We ran r2SCAN on AcPdSb (space group F-43m) and found that its relative mass loss Δm/m<sub>0</sub> for the first Sb removal step is 11.7 %.